Rh substituting for Mg in chalcopyrite MgSiAs2 (I-42d) (1 in 16) was studied in MACE-MPA-0 (machine-learned potential), where its substitution energy equals 1.35 eV.

CsFeF4 (P4/nmm) was studied in r2SCAN meta-GGA (remark: not the ground state), where its largest local magnetic moment (spin contribution) equals 4.296 Bohr magnetons.

Within r2SCAN meta-GGA, orthorhombic HfTa2WSi2 (Fmm2, no. 42) is found to have a K0 of 219 GPa.

Within HSE06 hybrid DFT, the (110) surface of Ta2MoPd (P4/mmm) (4.6 Å film) is found to have a computed bandgap energy of 0.00 eV.

the trigonal MgCdZnSe3 (11-20) surface (P3m1, no. 156) (6.2 Å slab) was studied in HISS, where its electron affinity χ equals 3.38 eV.

Within DFT (PBEsol), the (110) surface of Sc5CoAg4 (P4/mmm) (4.6 Å film) is found to have a surface formation energy of 1.25 J/m^2.

Within HSE12s, monoclinic Fe2Ni5 (C2/c, no. 15) is found to have a net magnetization of 1.57 μ_B/atom.

Within r2SCAN meta-GGA, Ti3Ir2NiGa3 (P-62m) is found to have a formation energy from the elements of -0.81 eV/atom.